crystal	system	theory	remark	core-level C 1s binding-energy shift (relative to C bonded to 3 H and C in gaseous Si(OEt)4) [eV]
dehydrated amorphous SiO<sub>2</sub> surface exposing strained silicon atoms and bearing 1.4 free OH groups per square nanometer	C atom (in C6H15O3Si; bonded to 3 H and C; one of 3 alike) of reacted Si(OEt)4 (split into C6H15O3Si (on O) and C2H5O (on Si)), areal coverage of 0.69 per square nanometer	HSE06 ΔSCF on r²SCAN+rVV10 geometries	not checked against measurements; one small patch, and a learned potential made the glass; the surface is metastable, as it has a lower form; other products may be lower	0.24